DFT results

At the r²SCAN+rVV10 level, monoclinic SrLa2Ga2ZrN6 (space group Cc) shows a bulk modulus of 93 GPa.

According to HSE06, as a correction to r²SCAN+rVV10, the (010) facet of orthorhombic Pb2HfO6 (space group Pbcn) (against: Si) has an ionisation energy by HSE06 of 8.17 eV and an electron affinity by HSE06 of 6.09 eV.

According to r2SCAN meta-GGA, orthorhombic Ti3GaN (space group Cmcm) has a net moment of 0.0 μB/atom.

At the r2SCAN meta-GGA level, the (110) facet of orthorhombic TaNi2Ir (space group Cmcm) (spin polarisation off) shows a work function of 5.0 eV.